According to HSE06 on r²SCAN geometries, an In atom (bonded to 5 O; 3.89 Å from the defect) at an O vacancy holding one H (charge +1; as H on metal; the missing O was bonded to 1 In, 1 Ga and 1 Zn; nearest metals Zn at 1.9 Å, Ga at 2.0 Å, In at 2.2 Å, Ga at 2.6 Å and Ga at 2.9 Å) in am-InGaZnO4 (remark: such values missed their lab check, which had only other elements; a learned potential made the glass) has a ¹¹⁵In quadrupole coupling C_Q (eQV_zz/h) of 321 MHz.